Computed values

compound  space group  functional  average volume per atom [Å^3/atom]
Hf1 Se1 Te1  F-43m  DFT-PBEsol  27.5